Simulation summary

| Formula | Space group | Theory | Mean interband ε2 from 800 to 2500 nm |
|---|---|---|---|
| Rh$_4$Zn$_2$InGa | P4/mmm | r2SCAN | 15 |